At the DFT (r2SCAN) level, AlPO2Se2 (space group P1) shows an average volume per atom of 21 A^3/atom.

At the hybrid DFT (HSE06) level, Fr2ZnCdAs2 (space group P-6m2) shows an average volume per atom of 34 A^3/atom.